Simulation summary

NbMoGa₆ in P4/mmm, no. 123 (at the lattice parameters of NbMoAl₆) was studied in r²SCAN+rVV10, where its average DOS within approximately ±0.2 eV of the Fermi level equals 0.167 states/eV per atom, its spin polarization P close to the Fermi level equals 49.55 % and its largest on-site spin moment equals 0.793 μ_B.

SnBr₂ in Pnma, no. 62 (under uniaxial strain of +3% in the [001] direction) was studied in DFT (LDA), where its strain energy per atom equals 0.725 meV per atom and its uniaxial stress (tension positive) equals 0.247 GPa.

stannite-type Cu₂HgSnTe₄ ((100)-plane biaxial strain: -1.5%) was studied in DFT-r2SCAN, where its cell length c equals 12.18 Å, its density ρ equals 6.637 g/cm^3, its avg. NN distance rNN equals 2.633 Å, its minimum distance from Cu to its nearest neighbors equals 2.571 Å, its d_max from Cu to its first coordination shell equals 2.575 Å and its ε⊥ (normal to the (100) plane) equals 1.823 %. In the lab, unstrained Cu2HgSnTe4 (tetragonal, I-42m) shows c = 12.28 Å and a density of 6.66 g/cm³ (directly measured density).

Within DFT-HSE06, HgBH5 in C2/c is found to have a cell volume per atom of 10.9 A^3/atom.

Within DFT-PBEsol, Ba₂Ca₂AsBiS in I4mm, no. 107 (at the lattice parameters of Ba₂Ca₂SbBiS) is found to have a calculated direct gap Eg,dir of 0.476 eV.

YSc₄Ir₅ in P4/mmm, no. 123 was studied in PET-OMat-S (machine-learned potential), where its C44 equals 71.86 GPa, its Poisson's ratio (Hill) equals 0.320, its isotropic aggregate VP equals 4.498 km s⁻¹, its isotropic aggregate VS equals 2.315 km s⁻¹ and its Debye temperature from elastic wave velocities equals 297.3 K.

Within DFT-PBEsol, RbKNaP in P6₃mc, no. 186 is found to have a mh* (harmonic average over directions) of 1.000 m_e, a Voigt–Reuss–Hill shear modulus of 10.18 GPa, a modulus of elasticity (Hill average) of 25.46 GPa, a C11 of 35.08 GPa and a C12 of 12.29 GPa.

Mn₂N in P3̄1m, no. 162 was studied in DFT-HSE06, where its average DOS within approximately ±0.2 eV of the Fermi level equals 0.094 states/eV per atom, its spin polarization P close to the Fermi level equals 66.73 % and its largest on-site spin moment equals 4.164 μ_B. In the lab, Mn2N (orthorhombic, Pbcn) shows an ordered moment of 1.6 μB (for Mn, 120 K).

CrCo7 in P4/mmm (+3% biaxial strain in the (001) plane) was studied in MEAM (force field), where its cell volume per atom equals 11.4 A^3/atom.

FeRhNi₂ in P4/mmm, no. 123 was studied in WC, where its average DOS within approximately ±0.2 eV of the Fermi level equals 0.819 states/eV per atom, its mean carrier speed at the Fermi energy equals 3.223 10⁵ m/s, its spin polarization P close to the Fermi level equals -11.38 % and its largest on-site spin moment equals 2.920 μ_B.

Ce₄Pt₃AuIn₂ in Amm2, no. 38 was studied in DFT-PBEsol, where its average DOS within approximately ±0.2 eV of the Fermi level equals 1.963 states/eV per atom, its Voigt–Reuss–Hill shear modulus equals 38.14 GPa, its modulus of elasticity (Hill average) equals 102.0 GPa, its Poisson's ratio (Hill) equals 0.337, its isotropic aggregate VP equals 3.671 km s⁻¹ and its isotropic aggregate VS equals 1.819 km s⁻¹.

CdSnSTe in Cm, no. 8 (pressure: 4.5 GPa) was studied in PET-OMat-S (machine-learned potential), where its cell volume per atom equals 24.8 A^3/atom.